Relaxed structures from a DFT study of the ligand transfer O* + NbCl5 → O-NbCl4* + Cl*, which hands Cl to a top Y atom (originally bonded to 5 O) on bare bixbyite Y2O3(111)

They can include metastable forms and reference structures, such as a clean host or a free molecule. Learned potentials proposed many of the starting structures, and made any amorphous part.

A slab (Cl5NbO72Y48), relaxed in r2SCAN+rVV10 with the first 40 atoms held:
126
Lattice="14.9658 0 0 -7.4829 12.9608 0 0 0 25" pbc="T T F"
O -0.028 6.558 6
O -1.793 9.699 6
O 1.81 9.658 6.001
O 3.585 6.307 6.317
O -3.818 6.697 6.316
O 0.222 12.912 6.317
O 9.199 3.11 6.449
O 7.665 6.412 6.45
O 10.955 0.029 6.457
O 5.573 3.434 6.451
O 2.027 3.454 6.459
O 9.457 9.473 6.458
Y -0.003 8.639 6.75
Y 7.278 2.026 6.811
Y 9.565 5.29 6.811
Y 5.596 5.64 6.811
Y -1.866 5.791 6.893
Y 3.394 8.45 6.894
Y -1.538 11.675 6.894
Y 11.103 2.109 7.04
Y 3.754 2.286 7.041
Y 1.62 5.534 7.039
Y 7.582 8.562 7.041
Y -3.504 8.785 7.039
Y 1.873 11.597 7.039
Y 0.318 2.337 7.259
Y -5.621 11.512 7.259
Y 5.294 12.068 7.259
O 1.976 0.774 7.368
O 13.301 1.325 7.368
O 7.161 10.857 7.368
O 5.379 0.816 7.641
O 11.563 4.25 7.64
O 5.496 7.889 7.642
O -0.355 4.382 7.806
O 3.86 10.463 7.806
O -3.515 11.071 7.805
O -1.696 7.598 8.076
O 1.743 7.694 8.076
O -0.058 10.624 8.076
O 7.548 2.277 8.979
O 5.679 5.268 8.975
O 9.195 5.393 8.973
O 10.994 1.895 9.214
O 3.624 2.475 9.214
O 7.818 8.574 9.212
O 0.284 2.123 9.444
O 2.013 5.119 9.358
O -4.055 8.644 9.364
O -5.799 11.649 9.447
O 2.03 12.135 9.359
O 5.51 12.169 9.444
Y 5.572 1.329 9.809
Y 13.132 1.42 9.814
Y 10.99 4.154 9.808
Y 5.85 7.456 9.81
Y 7.175 10.67 9.835
Y 2.132 0.879 9.853
Y 0.002 4.346 10.019
Y 7.465 4.311 10.018
Y -3.727 10.782 10.046
Y 3.73 10.807 10.023
Y 9.098 1.17 10.225
Y 3.948 4.467 10.229
Y 1.871 7.243 10.184
Y 9.37 7.287 10.204
Y -2.146 7.736 10.208
Y 0.291 10.914 10.214
O -0.245 6.548 10.575
O 1.986 9.46 10.601
O -1.685 9.921 10.637
O -2.021 3.524 10.692
O 5.444 9.47 10.677
O -3.448 12.938 10.694
O 7.141 0.064 10.818
O 11.29 6.117 10.841
O 3.997 6.718 10.824
O 9.263 3.349 11.047
O 5.742 3.228 11.061
O 7.404 6.354 11.055
O 13.212 0.98 11.963
O 1.685 1.084 11.979
O 7.546 10.972 11.963
O 3.613 11.153 12.243
O 0.242 4.301 12.274
O -3.961 10.484 12.265
O 9.466 0.754 12.411
O 3.36 4.381 12.392
O 9.57 7.816 12.393
O 1.73 7.332 12.535
O -2.036 7.738 12.505
O 0.309 10.744 12.631
Y -0.185 6.423 12.772
Y 2.174 9.538 12.801
Y -1.603 3.039 12.945
Y -1.839 10.001 12.863
Y 7.366 0.048 12.992
Y 3.853 6.521 13.005
Y 11.106 6.455 12.999
Y 5.599 10 12.989
Y -3.976 12.809 13.004
Y 11.559 0.196 13.15
Y 1.84 2.889 13.212
Y 9.333 2.994 13.207
Y 5.377 3.33 13.231
Y 7.648 6.598 13.226
Y 9.021 9.925 13.169
Y -7.475 12.948 13.273
O 9.37 5.195 13.534
O 7.273 2.211 13.572
O 5.752 5.505 13.577
O 4.008 8.605 13.562
O -1.982 12.087 13.557
O 3.783 1.942 13.741
O 11.392 2.409 13.679
O 7.248 8.678 13.699
O -0.03 2.061 14.019
O -5.698 11.905 14.032
O 5.664 11.952 14.017
O -1.894 5.36 14.092
Cl -0.466 8.19 15.022
Cl 0.792 5.203 15.441
Cl -3.571 7.124 15.813
Nb -1.531 5.819 15.858
Cl 12.702 3.841 16.687
Cl -1.009 6.688 17.968

A slab (Cl5NbO72Y48), relaxed in r2SCAN+rVV10 with the first 40 atoms held:
126
Lattice="14.9658 0 0 -7.4829 12.9608 0 0 0 25" pbc="T T F"
O -0.028 6.558 6
O -1.793 9.699 6
O 1.81 9.658 6.001
O 3.585 6.307 6.317
O -3.818 6.697 6.316
O 0.222 12.912 6.317
O 9.199 3.11 6.449
O 7.665 6.412 6.45
O 10.955 0.029 6.457
O 5.573 3.434 6.451
O 2.027 3.454 6.459
O 9.457 9.473 6.458
Y -0.003 8.639 6.75
Y 7.278 2.026 6.811
Y 9.565 5.29 6.811
Y 5.596 5.64 6.811
Y -1.866 5.791 6.893
Y 3.394 8.45 6.894
Y -1.538 11.675 6.894
Y 11.103 2.109 7.04
Y 3.754 2.286 7.041
Y 1.62 5.534 7.039
Y 7.582 8.562 7.041
Y -3.504 8.785 7.039
Y 1.873 11.597 7.039
Y 0.318 2.337 7.259
Y -5.621 11.512 7.259
Y 5.294 12.068 7.259
O 1.976 0.774 7.368
O 13.301 1.325 7.368
O 7.161 10.857 7.368
O 5.379 0.816 7.641
O 11.563 4.25 7.64
O 5.496 7.889 7.642
O -0.355 4.382 7.806
O 3.86 10.463 7.806
O -3.515 11.071 7.805
O -1.696 7.598 8.076
O 1.743 7.694 8.076
O -0.058 10.624 8.076
O 7.536 2.294 8.972
O 5.664 5.268 8.97
O 9.222 5.403 8.977
O 11.01 1.916 9.212
O 3.621 2.48 9.215
O 7.82 8.575 9.201
O -4.046 8.632 9.335
O 2.029 12.129 9.343
O 1.977 5.142 9.386
O -5.786 11.64 9.442
O 5.527 12.168 9.443
O 0.278 2.131 9.454
Y 2.14 0.873 9.836
Y 5.595 1.317 9.831
Y 11.005 4.154 9.816
Y 5.837 7.462 9.801
Y 13.12 1.398 9.859
Y 7.185 10.67 9.852
Y -0.009 4.329 10.02
Y 7.459 4.313 10.014
Y 3.732 10.809 10.025
Y -2.138 7.745 10.124
Y -3.729 10.776 10.056
Y 9.1 1.167 10.201
Y 3.933 4.471 10.231
Y 1.871 7.297 10.205
Y 9.351 7.3 10.168
Y 0.283 10.914 10.236
O 2.003 9.484 10.636
O -2.019 3.524 10.723
O -0.289 6.575 10.651
O 5.461 9.467 10.663
O -1.704 9.818 10.684
O -3.448 12.923 10.673
O 7.169 0.061 10.836
O 3.976 6.731 10.812
O 11.384 6.16 10.892
O 9.274 3.394 11.033
O 7.382 6.358 11.034
O 5.733 3.24 11.059
O 13.192 0.968 12.011
O 1.695 1.071 11.959
O 7.588 10.945 11.975
O 3.676 11.171 12.205
O 9.523 0.824 12.311
O 0.226 4.276 12.329
O 9.525 7.803 12.309
O -3.949 10.491 12.273
O 3.323 4.393 12.389
O 0.254 10.704 12.53
O 1.723 7.368 12.571
Y -0.07 6.329 12.789
Y 2.21 9.68 12.902
Y -1.632 2.953 12.98
Y 10.938 6.387 13.008
Y 3.85 6.546 12.994
Y 5.631 10.004 12.98
Y -1.835 10.139 12.955
Y -3.971 12.823 12.992
Y 7.528 0.004 13.099
Y 1.86 2.84 13.192
Y 9.336 2.959 13.19
Y 5.399 3.309 13.231
Y 7.585 6.613 13.21
Y 9.068 9.898 13.236
Y 11.475 0.126 13.304
Y 7.489 12.919 13.28
O -1.84 7.781 13.353
O 9.292 5.186 13.524
O 4.028 8.615 13.533
O -1.944 12.194 13.513
O 7.294 2.202 13.554
O 5.726 5.498 13.566
O 3.788 1.947 13.737
O 11.381 2.409 13.727
O 7.26 8.672 13.71
O 0 2.046 14.037
O -5.673 11.911 14.031
O 5.703 11.922 14.024
O -2.184 5.581 14.441
Cl 1.99 11.875 14.904
Cl -4.229 8.059 15.245
Nb -1.884 7.164 15.285
Cl 0.472 6.561 15.506
Cl -1.099 9.494 15.638
Cl -2.32 6.692 17.504

A slab (Cl5NbO72Y48), relaxed in r2SCAN+rVV10 with the first 40 atoms held:
126
Lattice="14.9658 0 0 -7.4829 12.9608 0 0 0 25" pbc="T T F"
O -0.028 6.558 6
O -1.793 9.699 6
O 1.81 9.658 6.001
O 3.585 6.307 6.317
O -3.818 6.697 6.316
O 0.222 12.912 6.317
O 9.199 3.11 6.449
O 7.665 6.412 6.45
O 10.955 0.029 6.457
O 5.573 3.434 6.451
O 2.027 3.454 6.459
O 9.457 9.473 6.458
Y -0.003 8.639 6.75
Y 7.278 2.026 6.811
Y 9.565 5.29 6.811
Y 5.596 5.64 6.811
Y -1.866 5.791 6.893
Y 3.394 8.45 6.894
Y -1.538 11.675 6.894
Y 11.103 2.109 7.04
Y 3.754 2.286 7.041
Y 1.62 5.534 7.039
Y 7.582 8.562 7.041
Y -3.504 8.785 7.039
Y 1.873 11.597 7.039
Y 0.318 2.337 7.259
Y -5.621 11.512 7.259
Y 5.294 12.068 7.259
O 1.976 0.774 7.368
O 13.301 1.325 7.368
O 7.161 10.857 7.368
O 5.379 0.816 7.641
O 11.563 4.25 7.64
O 5.496 7.889 7.642
O -0.355 4.382 7.806
O 3.86 10.463 7.806
O -3.515 11.071 7.805
O -1.696 7.598 8.076
O 1.743 7.694 8.076
O -0.058 10.624 8.076
O 7.536 2.288 8.976
O 5.67 5.273 8.977
O 9.2 5.402 8.971
O 11 1.905 9.21
O 3.626 2.478 9.217
O 7.821 8.572 9.206
O 2.031 12.133 9.346
O 2.002 5.134 9.373
O -4.054 8.633 9.356
O -5.8 11.652 9.439
O 5.523 12.168 9.436
O 0.278 2.128 9.452
Y 2.136 0.882 9.845
Y 5.593 1.314 9.831
Y 13.118 1.401 9.84
Y 10.99 4.149 9.805
Y 5.847 7.46 9.807
Y 7.174 10.672 9.827
Y 0.003 4.34 10.016
Y 7.46 4.309 10.013
Y -3.742 10.786 10.027
Y 3.734 10.811 10.02
Y 9.097 1.166 10.217
Y 3.941 4.47 10.232
Y 1.883 7.289 10.196
Y 9.36 7.289 10.184
Y -2.143 7.741 10.197
Y 0.293 10.915 10.22
O -0.236 6.564 10.593
O 2.014 9.478 10.629
O -1.717 9.898 10.602
O -2.022 3.523 10.699
O 5.461 9.468 10.662
O -3.451 12.933 10.688
O 11.309 6.13 10.85
O 3.985 6.73 10.828
O 7.165 0.054 10.852
O 9.262 3.384 11.039
O 5.738 3.234 11.062
O 7.403 6.36 11.053
O 13.183 0.959 11.995
O 1.691 1.09 11.969
O 7.562 10.976 11.953
O -3.973 10.495 12.245
O 3.681 11.173 12.204
O 9.513 0.815 12.334
O 0.21 4.316 12.311
O 3.34 4.394 12.395
O 9.573 7.827 12.377
O 0.24 10.653 12.53
O 1.707 7.385 12.62
O -1.99 7.721 12.641
Y -0.149 6.418 12.746
Y -1.861 10.038 12.81
Y -1.628 2.961 12.928
Y 2.215 9.67 12.885
Y 3.855 6.542 13.004
Y 11.063 6.467 12.97
Y 5.621 10.008 12.976
Y -3.955 12.818 12.998
Y 0.016 12.939 13.102
Y 1.849 2.873 13.197
Y 9.34 2.979 13.195
Y 5.399 3.312 13.231
Y 7.634 6.599 13.223
Y 9.024 9.942 13.167
Y 11.474 0.133 13.296
Y 7.482 12.943 13.273
O 4.034 8.615 13.546
O -1.953 12.097 13.543
O 7.291 2.189 13.566
O 9.374 5.211 13.552
O 5.749 5.5 13.578
O 3.784 1.949 13.745
O 11.391 2.417 13.731
O 7.269 8.675 13.701
O -0.016 2.062 14.031
O -5.681 11.914 14.028
O 5.703 11.928 14.029
O -1.969 5.275 14.238
Cl 1.966 11.829 14.911
Cl -0.596 8.183 15.536
Cl 0.696 5.295 15.602
Nb -1.585 6.027 15.787
Cl -3.665 7.203 15.878
Cl -2.03 4.705 17.572

A slab (Cl5NbO72Y48), relaxed in r2SCAN+rVV10 with the first 40 atoms held:
126
Lattice="14.9658 0 0 -7.4829 12.9608 0 0 0 25" pbc="T T F"
O -0.028 6.558 6
O -1.793 9.699 6
O 1.81 9.658 6.001
O 3.585 6.307 6.317
O -3.818 6.697 6.316
O 0.222 12.912 6.317
O 9.199 3.11 6.449
O 7.665 6.412 6.45
O 10.955 0.029 6.457
O 5.573 3.434 6.451
O 2.027 3.454 6.459
O 9.457 9.473 6.458
Y -0.003 8.639 6.75
Y 7.278 2.026 6.811
Y 9.565 5.29 6.811
Y 5.596 5.64 6.811
Y -1.866 5.791 6.893
Y 3.394 8.45 6.894
Y -1.538 11.675 6.894
Y 11.103 2.109 7.04
Y 3.754 2.286 7.041
Y 1.62 5.534 7.039
Y 7.582 8.562 7.041
Y -3.504 8.785 7.039
Y 1.873 11.597 7.039
Y 0.318 2.337 7.259
Y -5.621 11.512 7.259
Y 5.294 12.068 7.259
O 1.976 0.774 7.368
O 13.301 1.325 7.368
O 7.161 10.857 7.368
O 5.379 0.816 7.641
O 11.563 4.25 7.64
O 5.496 7.889 7.642
O -0.355 4.382 7.806
O 3.86 10.463 7.806
O -3.515 11.071 7.805
O -1.696 7.598 8.076
O 1.743 7.694 8.076
O -0.058 10.624 8.076
O 7.536 2.288 8.976
O 5.67 5.273 8.977
O 9.2 5.402 8.971
O 11 1.905 9.21
O 3.626 2.478 9.217
O 7.821 8.572 9.206
O 2.031 12.133 9.346
O 2.002 5.134 9.373
O -4.054 8.633 9.356
O -5.8 11.652 9.439
O 5.523 12.168 9.436
O 0.278 2.128 9.452
Y 2.136 0.882 9.845
Y 5.593 1.314 9.831
Y 13.118 1.401 9.84
Y 10.99 4.149 9.805
Y 5.847 7.459 9.807
Y 7.174 10.672 9.827
Y 0.003 4.34 10.016
Y 7.461 4.309 10.013
Y -3.742 10.786 10.027
Y 3.734 10.811 10.02
Y 9.097 1.166 10.217
Y 3.941 4.47 10.232
Y 1.883 7.289 10.196
Y 9.36 7.289 10.184
Y -2.143 7.741 10.197
Y 0.293 10.915 10.22
O -0.236 6.564 10.593
O 2.014 9.478 10.629
O -1.717 9.898 10.601
O -2.022 3.523 10.699
O 5.461 9.468 10.662
O -3.451 12.933 10.687
O 11.309 6.13 10.85
O 3.986 6.73 10.828
O 7.165 0.054 10.852
O 9.262 3.384 11.039
O 5.738 3.234 11.062
O 7.403 6.36 11.053
O 13.183 0.959 11.995
O 1.691 1.09 11.969
O 7.562 10.976 11.953
O -3.974 10.495 12.245
O 3.681 11.173 12.204
O 9.513 0.815 12.334
O 0.21 4.316 12.31
O 3.341 4.394 12.395
O 9.573 7.827 12.378
O 0.239 10.652 12.53
O 1.707 7.385 12.619
O -1.99 7.721 12.641
Y -0.148 6.418 12.746
Y -1.861 10.038 12.81
Y -1.628 2.961 12.928
Y 2.215 9.67 12.885
Y 3.855 6.543 13.004
Y 11.064 6.467 12.971
Y 5.62 10.008 12.976
Y -3.955 12.818 12.998
Y 0.015 12.939 13.102
Y 1.849 2.873 13.197
Y 9.34 2.979 13.195
Y 5.399 3.312 13.231
Y 7.634 6.598 13.223
Y 9.023 9.942 13.167
Y 11.474 0.133 13.296
Y 7.482 12.943 13.273
O 4.034 8.615 13.546
O -1.953 12.098 13.543
O 7.291 2.189 13.566
O 9.374 5.211 13.552
O 5.749 5.5 13.578
O 3.784 1.949 13.745
O 11.391 2.417 13.731
O 7.269 8.674 13.701
O -0.016 2.062 14.031
O -5.681 11.914 14.028
O 5.703 11.928 14.029
O -1.967 5.273 14.236
Cl 1.966 11.829 14.911
Cl -0.594 8.178 15.534
Cl 0.7 5.291 15.6
Nb -1.582 6.022 15.787
Cl -3.662 7.197 15.881
Cl -2.026 4.698 17.569

A slab (Cl5NbO72Y48), relaxed in r2SCAN+rVV10 with the first 40 atoms held:
126
Lattice="14.9658 0 0 -7.4829 12.9608 0 0 0 25" pbc="T T F"
O -0.028 6.558 6
O -1.793 9.699 6
O 1.81 9.658 6.001
O 3.585 6.307 6.317
O -3.818 6.697 6.316
O 0.222 12.912 6.317
O 9.199 3.11 6.449
O 7.665 6.412 6.45
O 10.955 0.029 6.457
O 5.573 3.434 6.451
O 2.027 3.454 6.459
O 9.457 9.473 6.458
Y -0.003 8.639 6.75
Y 7.278 2.026 6.811
Y 9.565 5.29 6.811
Y 5.596 5.64 6.811
Y -1.866 5.791 6.893
Y 3.394 8.45 6.894
Y -1.538 11.675 6.894
Y 11.103 2.109 7.04
Y 3.754 2.286 7.041
Y 1.62 5.534 7.039
Y 7.582 8.562 7.041
Y -3.504 8.785 7.039
Y 1.873 11.597 7.039
Y 0.318 2.337 7.259
Y -5.621 11.512 7.259
Y 5.294 12.068 7.259
O 1.976 0.774 7.368
O 13.301 1.325 7.368
O 7.161 10.857 7.368
O 5.379 0.816 7.641
O 11.563 4.25 7.64
O 5.496 7.889 7.642
O -0.355 4.382 7.806
O 3.86 10.463 7.806
O -3.515 11.071 7.805
O -1.696 7.598 8.076
O 1.743 7.694 8.076
O -0.058 10.624 8.076
O 7.536 2.288 8.976
O 5.67 5.273 8.977
O 9.2 5.402 8.971
O 11 1.905 9.21
O 3.626 2.478 9.217
O 7.821 8.572 9.206
O 2.031 12.133 9.346
O 2.002 5.134 9.373
O -4.054 8.633 9.356
O -5.8 11.652 9.439
O 5.523 12.168 9.436
O 0.278 2.128 9.452
Y 2.136 0.882 9.845
Y 5.593 1.314 9.831
Y 13.118 1.401 9.84
Y 10.99 4.149 9.805
Y 5.847 7.46 9.807
Y 7.174 10.672 9.827
Y 0.003 4.34 10.016
Y 7.46 4.309 10.013
Y -3.742 10.786 10.027
Y 3.734 10.811 10.02
Y 9.097 1.166 10.217
Y 3.941 4.469 10.232
Y 1.883 7.289 10.196
Y 9.36 7.289 10.184
Y -2.143 7.741 10.197
Y 0.293 10.915 10.22
O -0.236 6.564 10.593
O 2.014 9.478 10.629
O -1.717 9.898 10.602
O -2.022 3.523 10.699
O 5.461 9.468 10.662
O -3.451 12.933 10.688
O 11.309 6.13 10.849
O 3.985 6.73 10.828
O 7.165 0.054 10.852
O 9.262 3.384 11.039
O 5.738 3.234 11.062
O 7.403 6.36 11.053
O 13.183 0.959 11.995
O 1.691 1.09 11.969
O 7.562 10.976 11.953
O -3.973 10.495 12.245
O 3.681 11.173 12.204
O 9.513 0.815 12.334
O 0.21 4.316 12.311
O 3.34 4.394 12.395
O 9.573 7.827 12.377
O 0.239 10.652 12.53
O 1.707 7.385 12.619
O -1.99 7.721 12.64
Y -0.149 6.418 12.746
Y -1.861 10.038 12.811
Y -1.628 2.961 12.928
Y 2.215 9.67 12.885
Y 3.855 6.543 13.003
Y 11.063 6.467 12.97
Y 5.62 10.008 12.976
Y -3.955 12.818 12.998
Y 0.015 12.939 13.102
Y 1.849 2.873 13.197
Y 9.34 2.979 13.195
Y 5.399 3.312 13.231
Y 7.634 6.599 13.223
Y 9.023 9.941 13.167
Y 11.474 0.133 13.296
Y 7.482 12.943 13.273
O 4.034 8.615 13.546
O -1.953 12.097 13.543
O 7.291 2.189 13.566
O 9.374 5.211 13.552
O 5.749 5.5 13.578
O 3.784 1.949 13.745
O 11.391 2.417 13.731
O 7.269 8.675 13.701
O -0.016 2.062 14.031
O -5.681 11.914 14.028
O 5.703 11.928 14.029
O -1.97 5.277 14.239
Cl 1.966 11.829 14.911
Cl -0.595 8.189 15.532
Cl 0.696 5.302 15.602
Nb -1.585 6.034 15.786
Cl -3.665 7.21 15.875
Cl -2.03 4.718 17.574
